Simulation summary

1. HfO2 (Pca2₁) doped with Zr at 50% of the cation sublattice, stress-free, one quasi-random Hf16Zr16O64 cell, single domain, axis 1 the long one and 3 along the polarization as counted from fluorite: r2SCAN meta-GGA (remark: not checked against measurements) piezoelectric constant d33 -1.7 pm/V, piezoelectric constant d31 -3.6 pm/V, piezoelectric constant d32 -2.3 pm/V, piezoelectric constant d15 -3.3 pm/V, piezoelectric constant d24 7.4 pm/V, piezoelectric constant d33,f of a clamped film (along c) -3.48 pm/V
2. ZrO2:(Ca,W) in the polar Pca2₁ phase, on 6.25% and 6.25% of cation sites respectively, stress-free, one quasi-random Zr28Ca2W2O64 cell, single domain, axis 1 the long one and 3 along the polarization as counted from fluorite: DFT (PBEsol) (remark: not checked against measurements) piezoelectric constant d33 -2.8 pm/V, piezoelectric constant d31 -3.9 pm/V, piezoelectric constant d32 -2.7 pm/V, piezoelectric constant d15 -3.5 pm/V, piezoelectric constant d24 10.4 pm/V, piezoelectric constant d33,f of a clamped film (along c) -4.85 pm/V
3. La-substituted polar orthorhombic ZrO2 with La on 12.5% of cation sites and 3.12% of the O sites vacant to compensate it, stress-free, one quasi-random Zr28La4O62 cell, single domain, axis 1 the long one and 3 along the polarization as counted from fluorite: r2SCAN meta-GGA (remark: not checked against measurements; the polar phase is strongly distorted; functionals disagree widely) piezoelectric constant d33 -0.5 pm/V, piezoelectric constant d33,f of a clamped film (along c) -1.40 pm/V
4. Al0.83Sc0.17N (wurtzite), La content 4.17% of cation sites, stress-free, one quasi-random Al38Sc8La2N48 cell, single domain: DFT-LDA (remark: the same calculation in r2SCAN+rVV10 missed its lab check) piezoelectric constant d33 12.3 pm/V, piezoelectric constant d31 -4.9 pm/V, piezoelectric constant d15 -4.7 pm/V, piezoelectric constant d33,f of a clamped film (along c) 7.59 pm/V
5. polar Pca2₁ phase of ZrO2 with 12.5 cat.% Gd and F on 6.25% of anion sites, stress-free, one quasi-random Zr28Gd4O60F4 cell, single domain, axis 1 the long one and 3 along the polarization as counted from fluorite: DFT-LDA (remark: not checked against measurements) piezoelectric constant d33 -3.2 pm/V, piezoelectric constant d31 -0.3 pm/V, piezoelectric constant d32 -2.2 pm/V, piezoelectric constant d15 -1.1 pm/V, piezoelectric constant d24 9.2 pm/V, piezoelectric constant d33,f of a clamped film (along c) -4.19 pm/V
6. wurtzite-type GaN with scandium on 50% of the cation sites, filling adjoining basal planes sequentially, stress-free, Ga24Sc24N48 cell, single domain: r2SCAN+rVV10 (remark: this method missed its lab check) piezoelectric constant d33 8.6 pm/V, piezoelectric constant d31 -3.6 pm/V, piezoelectric constant d15 -5.4 pm/V, piezoelectric constant d33,f of a clamped film (along c) 4.98 pm/V
7. wurtzite AlN co-doped with Be (16.7% of cation sites) and Ge (16.7% of cation sites), stress-free, one quasi-random Al32Be8Ge8N48 cell, single domain: DFT-LDA (remark: the same calculation in r2SCAN+rVV10 missed its lab check) piezoelectric constant d33 4.6 pm/V, piezoelectric constant d31 -1.9 pm/V, piezoelectric constant d15 -2.7 pm/V, piezoelectric constant d33,f of a clamped film (along c) 3.51 pm/V
8. ZrO2:(Al,Ta) in the polar Pca2₁ phase, on 3.12% and 3.12% of cation sites respectively, stress-free, one quasi-random Zr30AlTaO64 cell, single domain, axis 1 the long one and 3 along the polarization as counted from fluorite: r2SCAN meta-GGA (remark: not checked against measurements) piezoelectric constant d33 -1.9 pm/V, piezoelectric constant d31 -6.0 pm/V, piezoelectric constant d32 -2.9 pm/V, piezoelectric constant d15 -5.3 pm/V, piezoelectric constant d24 10.1 pm/V, piezoelectric constant d33,f of a clamped film (along c) -4.31 pm/V